DFT results

| Compound | Space group | Case | Functional | Remark | Result |
|---|---|---|---|---|---|
| diamond (C) | - | point defect La<sub>C</sub>, [defect] = 1×10²⁰ cm⁻³, q = -1, ignoring scattering from mobile carriers | HSE06 (partly with r2SCAN force constants) + T-matrix and Boltzmann transport | the same calculation in r2SCAN missed its lab check on dopants that give free carriers; from a small supercell, whose images affect the defect strongly | lattice thermal conductivity at 300 K with a boundary scattering length of 20 nm 60.2 W/m·K; lattice thermal conductivity at 300 K with a boundary scattering length of 100 nm 154 W/m·K; lattice thermal conductivity at 300 K with a boundary scattering length of 1000 nm 273 W/m·K |
| monoclinic Ga<sub>2</sub>O<sub>3</sub> | - | point defect Er<sub>Ga</sub>, charge-neutral defects at octahedral gallium sites, mean over crystal directions | HSE06 (partly with r2SCAN force constants) + T-matrix and Boltzmann transport | the same calculation in r2SCAN missed its lab check | lattice thermal conductivity at 300 K for a defect concentration of 1 × 10¹⁷ cm⁻³ 16.2 W/m·K; phonon thermal conductivity at 300 K and a defect density of 1 × 10¹⁸ cm⁻³ 16.2 W/m·K; lattice thermal conductivity at 300 K for a defect concentration of 1 × 10¹⁹ cm⁻³ 15.5 W/m·K; lattice contribution to the thermal conductivity at 300 K with 1 × 10²⁰ defects per cm³ 12.7 W/m·K; κ<sub>L</sub> at 300 K with 1 × 10²¹ defects/cm³ 7.37 W/m·K |
| GaN | - | point defect Hg<sub>Ga</sub>, charge state -1, free-carrier scattering neglected, defect concentration 1 × 10²⁰ cm⁻³, directionally averaged | PBEsol (partly with r2SCAN force constants) + T-matrix and Boltzmann transport | the same calculation in r2SCAN missed its lab check on dopants that give free carriers; the defect's scattering is probably a little low; from a small supercell, whose images affect the defect strongly | lattice thermal conductivity at 300 K with a boundary scattering length of 20 nm 16.2 W/m·K; lattice thermal conductivity at 300 K with a boundary scattering length of 100 nm 35.0 W/m·K; lattice thermal conductivity at 300 K with a boundary scattering length of 1000 nm 57.6 W/m·K |
| AlAs | - | point defect Si<sub>As</sub>, [defect] = 1×10²⁰ cm⁻³, q = -1, ignoring scattering from mobile carriers | r2SCAN + T-matrix and Boltzmann transport | this method missed its lab check on dopants that give free carriers | LTC at 300 K with the defect modelled solely by its mass difference ΔM 64.7 W/m·K |
| 4H-SiC | - | point defect H<sub>C</sub>, 4H, H_C(k), q = +1, H relaxed off-site, electron–phonon scattering not included, isotropic average | HSE06 (partly with r2SCAN force constants) + T-matrix and Boltzmann transport | the same calculation in r2SCAN missed its lab check on dopants that give free carriers; the defect's scattering is probably a little low; from a small supercell, whose images affect the defect strongly; rough, as an atom is too loosely held to be harmonic | lattice thermal conductivity at 300 K for a defect concentration of 1 × 10¹⁷ cm⁻³ 466 W/m·K; phonon thermal conductivity at 300 K and a defect density of 1 × 10¹⁸ cm⁻³ 431 W/m·K; lattice thermal conductivity at 300 K for a defect concentration of 1 × 10¹⁹ cm⁻³ 302 W/m·K; lattice contribution to the thermal conductivity at 300 K with 1 × 10²⁰ defects per cm³ 122 W/m·K |
| ZnInGaO<sub>4</sub> | R3m | site disorder neglected | PBEsol (partly with r2SCAN force constants) + Boltzmann transport (3- and 4-phonon and isotope scattering) | not checked against measurements; the real, disordered material conducts heat much less well | κ<sub>lat</sub> perpendicular to c at 300 K 25.6 W/m·K; lattice contribution to the thermal conductivity in the c direction at 300 K 18.6 W/m·K |
| Si | - | point defect H<sub>Si</sub>, charge state +1, off-site H (interstitial–vacancy-like), free-carrier scattering neglected, defect concentration 1×10²⁰ cm⁻³ | r2SCAN + T-matrix and Boltzmann transport | this method missed its lab check on dopants that give free carriers; rough, as an atom is too loosely held to be harmonic | lattice thermal conductivity at 300 K with a boundary scattering length of 20 nm 12.2 W/m·K; lattice thermal conductivity at 300 K with a boundary scattering length of 100 nm 20.5 W/m·K; lattice thermal conductivity at 300 K with a boundary scattering length of 1000 nm 26.9 W/m·K |
| zinc-blende GaAs | F-43m | H on As's site, neutral, H relaxed off the site, like an interstitial beside a vacancy, 1e20 defects/cm³ | r2SCAN + T-matrix and Boltzmann transport | this method missed its lab check; rough, as an atom is too loosely held to be harmonic | lattice thermal conductivity at 300 K with a boundary scattering length of 20 nm 4.39 W/m·K; lattice thermal conductivity at 300 K with a boundary scattering length of 100 nm 6.66 W/m·K; lattice thermal conductivity at 300 K with a boundary scattering length of 1000 nm 8.75 W/m·K |
| bixbyite In<sub>2</sub>O<sub>3</sub> | - | point defect Pt<sub>In</sub>, In(S<sub>6</sub>) site, q = +1, without phonon-carrier scattering, n<sub>def</sub> = 1e20 cm⁻³ | HSE06 (partly with r2SCAN force constants) + T-matrix and Boltzmann transport | the same calculation in r2SCAN missed its lab check on dopants that give free carriers; the defect's scattering is probably a little low | lattice thermal conductivity at 300 K with a boundary scattering length of 20 nm 3.65 W/m·K; lattice thermal conductivity at 300 K with a boundary scattering length of 100 nm 5.96 W/m·K; lattice thermal conductivity at 300 K with a boundary scattering length of 1000 nm 9.78 W/m·K |
| alpha-BeO | - | point defect F<sub>O</sub>, charge state +1, free-carrier scattering neglected, defect concentration 1 × 10²⁰ cm⁻³, directionally averaged | PBEsol (partly with r2SCAN force constants) + T-matrix and Boltzmann transport | the same calculation in r2SCAN missed its lab check on dopants that give free carriers | LTC at 300 K with the defect modelled solely by its mass difference ΔM 361 W/m·K |
| corundum (Al<sub>2</sub>O<sub>3</sub>) | - | point defect P<sub>O</sub>, charge 0, 1 unpaired e⁻, defect conc. 1E20/cm³ | r2SCAN + T-matrix and Boltzmann transport | this method missed its lab check; leaves out scattering by the defect's spin or reorientation | κ<sub>lat</sub> perpendicular to c at 300 K 29.3 W/m·K; lattice contribution to the thermal conductivity in the c direction at 300 K 29.9 W/m·K |
| MgO | Fm-3m | Sn on Mg's site, neutral, 1e20 defects/cm³ | r2SCAN + T-matrix and Boltzmann transport | this method missed its lab check | LTC at 300 K with the defect modelled solely by its mass difference ΔM 43.6 W/m·K; κ<sub>L</sub> (300 K, defect IFC perturbation only) 40.0 W/m·K |
| AlN | - | point defect Cl<sub>N</sub>, neutral charge state, relaxed off-site Cl, defect density 1e20 cm^-3, orientation-averaged | PBEsol (partly with r2SCAN force constants) + T-matrix and Boltzmann transport | the same calculation in r2SCAN missed its lab check; the change in the bonds probably reaches beyond the atoms calculated | lattice thermal conductivity at 300 K with a boundary scattering length of 20 nm 23.1 W/m·K; lattice thermal conductivity at 300 K with a boundary scattering length of 100 nm 40.5 W/m·K; lattice thermal conductivity at 300 K with a boundary scattering length of 1000 nm 56.3 W/m·K |
| cubic BAs | F-43m | point defect F<sub>As</sub>, neutral, F relaxed off-center | HSE06 (partly with r2SCAN force constants) + T-matrix and Boltzmann transport | the same calculation in r2SCAN missed its lab check; rough, as it's largely extrapolated to long waves; from a small supercell, whose images affect the defect strongly | κ<sub>L</sub> at 300 K with 1 × 10²¹ defects/cm³ 33.2 W/m·K |
| zinc-blende BN | - | point defect Ni<sub>i</sub>, +2 charge state with 2 unpaired e⁻, excluding scattering by free carriers | PBEsol (partly with r2SCAN force constants) + T-matrix and Boltzmann transport | the same calculation in r2SCAN missed its lab check on dopants that give free carriers; the defect's scattering is probably a little low; leaves out scattering by the defect's spin or reorientation; rough, as a distortion around the defect is nearly unstable | lattice thermal conductivity at 300 K for a defect concentration of 1 × 10¹⁷ cm⁻³ 862 W/m·K; phonon thermal conductivity at 300 K and a defect density of 1 × 10¹⁸ cm⁻³ 814 W/m·K; lattice thermal conductivity at 300 K for a defect concentration of 1 × 10¹⁹ cm⁻³ 595 W/m·K; lattice contribution to the thermal conductivity at 300 K with 1 × 10²⁰ defects per cm³ 253 W/m·K |
| ZnO | - | point defect Zr<sub>Zn</sub>, charge state +2, free-carrier scattering neglected, defect concentration 1 × 10²⁰ cm⁻³, directionally averaged | PBEsol (partly with r2SCAN force constants) + T-matrix and Boltzmann transport | the same calculation in r2SCAN missed its lab check on dopants that give free carriers; the defect's scattering is probably a little low; the change in the bonds probably reaches beyond the atoms calculated | lattice thermal conductivity at 300 K with a boundary scattering length of 20 nm 8.64 W/m·K; lattice thermal conductivity at 300 K with a boundary scattering length of 100 nm 15.3 W/m·K; lattice thermal conductivity at 300 K with a boundary scattering length of 1000 nm 22.7 W/m·K |
| β-Si<sub>3</sub>N<sub>4</sub> | - | point defect Ge<sub>Si</sub>, neutral defects, 1 × 10²⁰ cm⁻³, directionally averaged | r2SCAN + T-matrix and Boltzmann transport | this method missed its lab check; this method makes the pure crystal's conductivity far too high | LTC at 300 K with the defect modelled solely by its mass difference ΔM 123 W/m·K; κ<sub>L</sub> (300 K, defect IFC perturbation only) 176 W/m·K |
| Ge | - | point defect Na<sub>i</sub>, [defect] = 1×10²⁰ cm⁻³, q = +1, ignoring scattering from mobile carriers | HSE06 (partly with r2SCAN force constants) + T-matrix and Boltzmann transport | the same calculation in r2SCAN missed its lab check on dopants that give free carriers | LTC at 300 K with the defect modelled as massless and altering only the interatomic force constants 52.6 W/m·K |
| zinc-blende BP | - | point defect As<sub>B</sub>, defect conc. 1E20/cm³, charge 0 | PBEsol (partly with r2SCAN force constants) + T-matrix and Boltzmann transport | the same calculation in r2SCAN missed its lab check; rough, as its electronic state depends on the k-points | LTC at 300 K with the defect modelled solely by its mass difference ΔM 171 W/m·K; κ<sub>L</sub> (300 K, defect IFC perturbation only) 178 W/m·K |
| InP | - | point defect Al<sub>In</sub>, defect conc. 1E20/cm³, charge 0 | HSE06 (partly with r2SCAN force constants) + T-matrix and Boltzmann transport | the same calculation in r2SCAN missed its lab check | lattice thermal conductivity at 300 K with a boundary scattering length of 20 nm 4.08 W/m·K; lattice thermal conductivity at 300 K with a boundary scattering length of 100 nm 9.60 W/m·K; lattice thermal conductivity at 300 K with a boundary scattering length of 1000 nm 21.7 W/m·K |
| zinc-blende Ge<sub>0.5</sub>Si<sub>0.5</sub> | - | point defect W<sub>i</sub>, ordered cell, neutral defect | HSE06 (partly with r2SCAN force constants) + T-matrix and Boltzmann transport | the same calculation in r2SCAN missed its lab check; from a small supercell, whose images affect the defect strongly; the real, disordered material conducts heat much less well | lattice thermal conductivity at 300 K for a defect concentration of 1 × 10¹⁷ cm⁻³ 132 W/m·K; phonon thermal conductivity at 300 K and a defect density of 1 × 10¹⁸ cm⁻³ 124 W/m·K; lattice thermal conductivity at 300 K for a defect concentration of 1 × 10¹⁹ cm⁻³ 85.6 W/m·K; lattice contribution to the thermal conductivity at 300 K with 1 × 10²⁰ defects per cm³ 34.1 W/m·K; κ<sub>L</sub> at 300 K with 1 × 10²¹ defects/cm³ 11.3 W/m·K |
| GaP | - | point defect Zn<sub>Ga</sub>, [defect] = 1×10²⁰ cm⁻³, q = -1, ignoring scattering from mobile carriers | HSE06 (partly with r2SCAN force constants) + T-matrix and Boltzmann transport | the same calculation in r2SCAN missed its lab check on dopants that give free carriers; the defect's scattering is probably a little low | lattice thermal conductivity at 300 K with a boundary scattering length of 20 nm 7.90 W/m·K; lattice thermal conductivity at 300 K with a boundary scattering length of 100 nm 20.9 W/m·K; lattice thermal conductivity at 300 K with a boundary scattering length of 1000 nm 53.0 W/m·K |
| cassiterite (SnO<sub>2</sub>) | - | point defect Sc<sub>Sn</sub>, defects of charge -1, no scattering by free electrons or holes, mean over crystal directions | HSE06 (partly with r2SCAN force constants) + T-matrix and Boltzmann transport | the same calculation in r2SCAN missed its lab check on dopants that give free carriers; the defect's scattering is probably a little low | lattice thermal conductivity at 300 K for a defect concentration of 1 × 10¹⁷ cm⁻³ 47.7 W/m·K; phonon thermal conductivity at 300 K and a defect density of 1 × 10¹⁸ cm⁻³ 47.7 W/m·K; lattice thermal conductivity at 300 K for a defect concentration of 1 × 10¹⁹ cm⁻³ 47.1 W/m·K; lattice contribution to the thermal conductivity at 300 K with 1 × 10²⁰ defects per cm³ 42.5 W/m·K; κ<sub>L</sub> at 300 K with 1 × 10²¹ defects/cm³ 26.7 W/m·K |
| monoclinic HfO<sub>2</sub> | P2<sub>1</sub>/c | point defect P<sub>Hf</sub>, 1E20 defects/cm3 of charge -1, P relaxes away from the ideal site, no phonon scattering by carriers, direction-averaged | PBEsol (partly with r2SCAN force constants) + T-matrix and Boltzmann transport | the same calculation in r2SCAN missed its lab check on dopants that give free carriers; the defect's scattering is probably a little low; the host's anharmonic force constants fit less well than usual | κ<sub>L</sub> (300 K, defect IFC perturbation only) 10.9 W/m·K |